Simulation summary

At the BLYP level, C54 TiGe$_2$(100) surface (6.2 Å film) shows a density of states within about 0.2 eV of the Fermi level of 0.857 states/eV per atom. At the DFT (r2SCAN) level, a neutral Al vacancy defect in ScAl$_2$N$_3$ (Immm, No. 71) (30-atom cell, from the pure elements) shows a defect formation energy of 7.9 eV. According to DFT (PBEsol), ordered Cd$_{0.5}$Zn$_{0.5}$O(11$\bar{2}$0) surface (P3m1, No. 156) (10.1 Å film) has a mean distance to the nearest neighbour of 1.984 Å, a distance between the film's outermost nuclei of 8.915 Å and a shortest distance between two atoms of 1.865 Å. According to DFT (LDA), Na$_2$PdC$_2$(11$\bar{2}$0) surface (P$\bar{3}$m1, No. 164) (4.5 Å film) has an ionization potential of 3.5 eV.